Computed values

Ca2ScIrO6 [P21/c], 193Ir Mössbauer resonance by DFT (r2SCAN) => iridium quadrupole splitting Δ -0.83 mm/s, V_zz(Ir) -5.03 ×10²¹ V/m², EFG asymmetry parameter η at the Ir site 0.64
Cu5IrCl12 [C2/m], 193Ir Mössbauer resonance by r2SCAN+rVV10 => iridium quadrupole splitting Δ 1.17 mm/s, V_zz(Ir) 7.51 ×10²¹ V/m², EFG asymmetry parameter η at the Ir site 0.27
IrAuZn2 [I4/mmm], 193Ir Mössbauer spectrum by DFT (r2SCAN) => iridium quadrupole splitting Δ 2.37 mm/s, V_zz(Ir) 15.4 ×10²¹ V/m², EFG asymmetry parameter η at the Ir site 0.00
Ba3Au2Sn4 [C2/m], 197Au Mössbauer resonance by DFT (r2SCAN) => gold quadrupole splitting Δ 2.91 mm/s, V_zz(Au) 27.3 ×10²¹ V/m², EFG asymmetry parameter η at the Au site 0.12
Ca2AuGa3Al4 [P-4m2], 197Au Mössbauer resonance by DFT (r2SCAN) => gold quadrupole splitting Δ -1.98 mm/s, V_zz(Au) -18.6 ×10²¹ V/m², EFG asymmetry parameter η at the Au site 0.00
AgAu4 [I4/m], 197Au Mössbauer resonance by DFT (r2SCAN) => gold quadrupole splitting Δ -0.20 mm/s, V_zz(Au) -1.66 ×10²¹ V/m², EFG asymmetry parameter η at the Au site 0.97
La2AuAl7 [P-4m2], 197Au Mössbauer resonance by DFT (r2SCAN) => gold quadrupole splitting Δ -1.42 mm/s, V_zz(Au) -13.4 ×10²¹ V/m², EFG asymmetry parameter η at the Au site 0.00
K2IrH2F8 [P21/c], 193Ir Mössbauer resonance by DFT (r2SCAN) => iridium quadrupole splitting Δ -4.88 mm/s, V_zz(Ir) -31.6 ×10²¹ V/m², EFG asymmetry parameter η at the Ir site 0.07
La4AuSe2S [P2/m], 197Au Mössbauer resonance by r2SCAN+rVV10 => gold quadrupole splitting Δ -2.69 mm/s, V_zz(Au) -23.4 ×10²¹ V/m², EFG asymmetry parameter η at the Au site 0.72
ZrMnCo2Ir2Al2 [P-4m2], 193Ir Mössbauer resonance by DFT (r2SCAN) => iridium quadrupole splitting Δ -1.04 mm/s, V_zz(Ir) -6.39 ×10²¹ V/m², EFG asymmetry parameter η at the Ir site 0.59
AuSn6Se3S2 [C2/m], 197Au Mössbauer resonance by r2SCAN+rVV10 => gold quadrupole splitting Δ 0.35 mm/s, V_zz(Au) 3.30 ×10²¹ V/m², EFG asymmetry parameter η at the Au site 0.14
Mg5Au2Ga [Pbam], 197Au Mössbauer spectrum by DFT (r2SCAN) => gold quadrupole splitting Δ -0.69 mm/s, V_zz(Au) -5.88 ×10²¹ V/m², EFG asymmetry parameter η at the Au site 0.79